formula  symmetry  system  method  remark  result
Ba2CoCuO6  P-3m1, no. 164  -  DFT (PBEsol)  doubtful  net spin moment 0.00 μB/atom
Bi-2212 (Bi2Sr2CaCu2O8)  I4/mmm, no. 139  -  DFT-LDA  -  enthalpy of formation -2.11 eV/atom
hcp lanthanum metal  P63/mmc, no. 194  (0001) plane strained biaxially by +3%  revPBE+SOC  doubtful  average DOS within approximately ±0.2 eV of the Fermi level 1.749 states/eV per atom
FeSb  P63/mmc  -  r2SCAN meta-GGA  doubtful  volume 18.5 Å³ per atom
ordered Hf0.5Ti0.5Se2  P-4m2, no. 115  -  r2SCAN meta-GGA  -  volume 22.6 Å³ per atom
germanium  -  two-dimensional (2D) nanosheet  DFT (PBEsol)  -  average DOS within approximately ±0.2 eV of the Fermi level 0.114 states/eV per atom; average two-dimensional elastic modulus E2D 54.25 N/m
iridium monosilicide  P213, no. 198  +0.5% [001] uniaxial strain  CHGNet 0.3.0 (machine-learned potential)  -  lowest optical phonon frequency at Γ (imaginary shown as negative) 66.20 cm⁻¹
In2PCl  Pmn21  -  DFT (PBE)  -  a-axis lattice constant 4.136 Å; unit-cell edge length b 9.182 Å; c-axis length 5.498 Å; theoretical density 4.710 g/cc; avg. NN distance rNN 2.611 Å